Calculated properties

formula	symmetry	system	functional	remark	result
wurtzite BeO	-	B on the Be site, charge state +1, free-carrier scattering neglected, defect concentration 1 × 10²⁰ cm⁻³, directionally averaged	HSE06 (partly with r2SCAN force constants) + T-matrix and Boltzmann transport	the same calculation in r2SCAN missed its lab check on dopants that give free carriers; the defect's scattering is probably a little low	κph at 300 K for a 20 nm phonon-boundary scattering length 50.1 W/(m K); κph at 300 K for a 100 nm phonon-boundary scattering length 125 W/(m K); κph at 300 K for a 1000 nm phonon-boundary scattering length 220 W/(m K)
surface reaction RhH(PF3)2* + H* ⟶ Rh(PF3)2* + H2* on the Al/Rh-terminated RhAl(110) slab	-	-	RPBE//rev-vdW-DF2	this method puts whole depositions too far uphill	energy of reaction with all species adsorbed separately 0.21 eV
*Al(N(CH3)2)2 + *TiCl4 → *Al(N(CH3)2)2Cl + *TiCl3 step over the Al-terminated γ-TiAl (110) facet	-	-	harmonic transition-state theory on rev-vdW-DF2	this method missed its lab check on barriers; the program warned about an electronic state; close to its periodic image, so may depend on the cell's size	log10 of the backward rate constant in site⁻¹ s⁻¹ at 300 °C and unit coverages 10.4
an isolated pair of neutral O and Au atoms	-	lowest electronic state found, relative to the separate atoms	scalar-relativistic LDA	not checked against measurements	interaction energy at a separation of 1.8 Å -3.732 eV
reaction 3 Rh(C2H4)2Cp(g) + 4 SiH4(g) → Rh3Si4(s) + 3 CpH(g) + 6 C2H4(g) + 13/2 H2(g)	-	-	CCSD(T) with measured sublimation enthalpies and rev-vdW-DF2's formation energy of the solid	-	reaction enthalpy at 298 K -5.43 eV
clean Cu(111)	-	reaction [C5H7O2]* + Zr(NMe2)4 → NMe2* + [C5H7O2]Zr(NMe2)3* (Zr(NMe2)4 = tetrakis(dimethylamido)zirconium) at a full inhibitor layer of acetylacetone (enol) (bound by Hacac → C5H7O2* + ½ H2; 2.7 per nm²), 1.48 nm² surface unit cell	r2SCAN+rVV10	not checked against measurements; a product has no bond to the surface, and might desorb	reaction energy with the products still adsorbed, referenced to the separated reactants -1.70 eV
single Mo adatom on a pseudomorphic monolayer Mo film on Ru(0001)	-	-	RPBE	not checked against measurements; the added element's arrangement is assumed	minimum activation energy for surface diffusion by hopping 0.315 eV
tetragonal Nb4N3	I4/mmm	vacancy-mediated Al diffusion, Nb-site substitutional–vacancy pair, vacancy also on the Nb site	DFT (r2SCAN)	this method missed its lab check	activation energy of diffusion at a fixed vacancy concentration 3.34 eV
shorted capacitor of monoclinic (P21/c) HfO2 (001) between Si-ended CoSi2(001) electrodes	-	8 cation planes thick, clamped to the polar phase's lattice, twofold axis a along the polar phase's long axis, fluorite-type CoSi2 strained to fit the film, abrupt single-domain model	r2SCAN+rVV10	not checked against measurements; the electrode is strained by up to 5.6%	magnitude of the out-of-plane electric field in the film 0.0 MV/cm
vacancy-compensated Pb-doped Pca2₁ ZrO2, Pb on 3.12% of cation sites and vacancies on 1.56% of O sites	-	σ = 0, Zr31PbO63 SQS (one configuration), monodomain, direction 1 = longest axis, direction 3 = +P defined from the fluorite structure	DFT (LDA)	not checked against measurements	stiffness matrix element C44 83 GPa; stiffness matrix element C55 87 GPa; stiffness matrix element C66 118 GPa
MeNH2 adsorbed on bare RuAl(110)	-	molecular adsorbate, areal density 1.00 nm⁻²	RPBE	the same calculation in r2SCAN+rVV10 missed its lab check	adsorbate binding energy Eb (more negative = stronger binding) -0.66 eV
SiBr3N(CH3)2* → N(CH3)2* + SiBr3* on hex. MoSi2(10-11) (Si-term.)	-	-	r2SCAN+rVV10//rev-vdW-DF2	the same calculation in rev-vdW-DF2 missed its lab check; a lower path, on which other bonds change too, may exist	transition-state energy relative to the adsorbed reactant 1.53 eV; transition-state energy referenced to the vapor-phase reactant 0.79 eV